{"formula": "monoclinic BaSb2", "sg": "P21/m, no. 11", "case": "holes", "xc": "r²SCAN + SOC", "remark": "The undoped crystal's own electrons and holes change the coefficient by 10 μV/K or more up to 10²⁰ per cm³ at 300 K, up to 10²⁰ at 600 K and up to 10²⁰ at 900 K, and the second set's often at heavier doping and lower temperature too. Those values, of which some even have their sign reversed, hang on the overlap, and on giving electrons and holes the same relaxation time. r2SCAN can close a real gap. HSE06 gives these bands no gap", "thermopower S with 1e+18 carriers/cm³ at 900 K [μV/K]": -30, "thermopower S with 1e+19 carriers/cm³ at 900 K [μV/K]": -27, "thermopower S with 1e+20 carriers/cm³ at 900 K [μV/K]": 3, "thermopower S with 1e+21 carriers/cm³ at 900 K [μV/K]": 41}
{"formula": "cubic Sc2(CO3)3 (scandium carbonate)", "sg": "I213, no. 199", "case": "holes", "xc": "r²SCAN + SOC", "remark": "The holes are so heavy that they may hop rather than move in bands, which the calculation assumes", "thermopower S with 1e+18 carriers/cm³ at 900 K [μV/K]": 875, "thermopower S with 1e+19 carriers/cm³ at 900 K [μV/K]": 676, "thermopower S with 1e+20 carriers/cm³ at 900 K [μV/K]": 478, "thermopower S with 1e+21 carriers/cm³ at 900 K [μV/K]": 278}
{"formula": "AgCuAl2Te4", "sg": "I-42m", "xc": "r²SCAN+rVV10 and r²SCAN", "electron Fröhlich parameter α_e": 0.166, "E_b (electron polaron) [meV]": 5.6, "effective mass of the electron polaron [m₀]": 0.15, "dimensionless Fröhlich hole–phonon coupling constant": 0.302, "polaron binding energy E_p (holes) [meV]": 10, "polaron mass for holes [m₀]": 0.50}
{"formula": "triclinic ordered Hf0.75Ti0.25O2", "sg": "P-1, no. 2", "case": "electron transport", "xc": "r²SCAN + SOC", "remark": "The electrons are so heavy that they may hop rather than move in bands, which the calculation assumes", "thermopower S with 1e+18 carriers/cm³ at 900 K [μV/K]": -843, "thermopower S with 1e+19 carriers/cm³ at 900 K [μV/K]": -644, "thermopower S with 1e+20 carriers/cm³ at 900 K [μV/K]": -446, "thermopower S with 1e+21 carriers/cm³ at 900 K [μV/K]": -247}
{"formula": "triclinic MnAlO3", "sg": "P-1, no. 2", "case": "600 K", "xc": "r²SCAN+U", "frequency below which phonons contribute 50% of κ_L [1/cm]": 118, "frequency below which phonons contribute 90% of κ_L [1/cm]": 370}
{"formula": "rhombohedral Sr7CaPt2O12", "sg": "R32, no. 155", "xc": "DFT (r2SCAN)", "remark": "signs depend on the cell's orientation", "piezoelectric polarisation per unit strain, e11 [C m⁻²]": 0.03, "piezoelectric polarisation per unit strain, e14 [C m⁻²]": 0.01}
{"formula": "orthorhombic VO (vanadium monoxide)", "sg": "Pmmn, no. 59", "xc": "r²SCAN+U", "formation energy relative to the convex hull [meV/atom]": 0.0, "theoretical density [g/cm^3]": 5.55, "observed": "VO (Fm-3m): density = 5.758 g/cm³"}
{"formula": "Ba2SnF8", "sg": "C2/m", "xc": "DFT (r2SCAN)", "volume per atom [Å3/atom]": 18}